Task: estimate the transition-state theory on r2SCAN+rVV10 (no better than guessing on published processes) result for the initial uptake of bis(cyclopentadienyl)cobalt after the inhibitor butanethiol (100 Pa; a layer with a one-molecule gap in each cell wherever it stays) on Cu(111) (clean) vs. a-SiO2 (4.1 OH nm⁻²) (precursor at 10 Pa) (remark: this method missed its lab check on sticking probabilities; first steps on ideal surfaces, not a film's selectivity; one patch of a glass that a learned potential made; the slab has a lower form; this approach missed its lab check on selectivity; uptake on Cu(111) is rough).
Answer: log10(R_Cu(111)/R_SiO2) for uptake at 150 °C -17.7 and log10(R_Cu(111)/R_SiO2) for uptake at 250 °C -14.8